Simulation summary

We ran DFT (PBEsol) on a neutral Pb vacancy in lead chloride (PbCl2) (Fm-3m, cubic) (24-atom cell, Cl-rich) and found that its defect formation energy is 1.81 eV.
We ran DFT (PBE) on a neutral W vacancy in tungsten molybdenum silicide (W2MoSi6) (Fmmm, orthorhombic) (27-atom cell, from the pure elements) and found that its defect formation energy is 3.26 eV.
We ran PET-OMat-S (machine-learned potential) on a neutral Al vacancy (site 3 of 3) in intermetallic IrCoCu2Al4 (Cmm2, orthorhombic) (32-atom cell, from the pure elements) and found that its defect formation energy is 2.47 eV.
When a neutral W vacancy in WVN2 (P63/mmc) (32-atom cell, from the pure elements) is calculated with DFT (PBE), the defect formation energy is 0.54 eV.
When a neutral Zr vacancy in zirconium copper silicide (ZrCuSi2) (P4/nmm, tetragonal) (32-atom cell, from the pure elements) is calculated with DFT (PBEsol), the defect formation energy is 4.85 eV.
We ran optB88-vdW on neutral interstitial Hf in ordered Hf0.5Zr0.5O2 (Pc, monoclinic) (24-atom cell, from the pure elements) (remark: doubtful: it includes the strain energy of another functional's geometry) and found that its defect formation energy is 4.49 eV.
When a neutral Sn-on-Se antisite (next to 3 Pt) in SnPtS2Se2 (P3m1) (24-atom cell, from the pure elements) is calculated with SevenNet-0 (machine-learned potential) (remark: doubtful: it includes the strain energy of another functional's geometry), the defect formation energy is -0.19 eV.
When a neutral interstitial H atom in tungsten sulfide (WS2) (P63/mmc, hexagonal) (24-atom cell, S-rich) is calculated with DFT (PBE) (remark: doubtful: it includes the strain energy of another functional's geometry), the defect formation energy is 1.83 eV.
We ran DFT (r2SCAN) on a neutral Ba vacancy in barium chloride (BaCl2) (Pnma, orthorhombic) (24-atom cell, Cl-rich) (remark: doubtful: it includes the strain energy of another functional's geometry) and found that its defect formation energy is 1.08 eV.
We ran PBE+D3(BJ) on a neutral S vacancy (site 1 of 2) in 4H-SnS2 (P63mc) (24-atom cell, S-rich) and found that its defect formation energy is 1.85 eV.
When a neutral Mo vacancy (next to 6 Se) in ordered MoSe1.5Te0.5 (P-3m1, trigonal) (36-atom cell, from the pure elements) is calculated with PBE+D3(BJ), the defect formation energy is 5.39 eV.
We ran r²SCAN+rVV10 on a neutral Bi vacancy in BiO4Sb (Cmmm, orthorhombic) (24-atom cell, from the pure elements) (remark: doubtful: it includes the strain energy of another functional's geometry) and found that its defect formation energy is 5.96 eV.
When a neutral Al-on-Te antisite (4-fold site) in sodium aluminum telluride (NaAlTe2) (Amm2, orthorhombic) (36-atom cell, from the pure elements) is calculated with DFT (LDA) (remark: doubtful: it includes the strain energy of another functional's geometry), the defect formation energy is 2.47 eV.
When a neutral Sc vacancy in ordered Sc0.5In0.5N (C2/m, monoclinic) (32-atom cell, from the pure elements) is calculated with r²SCAN+rVV10 (remark: doubtful: it includes the strain energy of another functional's geometry), the defect formation energy is 9.74 eV.
We ran DFT (PBE) on a neutral N vacancy (site 5 of 6) in ordered W0.375Mo0.625N (Cm, monoclinic) (32-atom cell, from the pure elements) and found that its defect formation energy is 1.57 eV.
We ran r²SCAN+D3(BJ)-ATM on a neutral Ge vacancy (site 3 of 3) in SnGe3Si2N8 (Pm) (28-atom cell, from the pure elements) (remark: doubtful: it includes the strain energy of another functional's geometry) and found that its defect formation energy is 9.10 eV.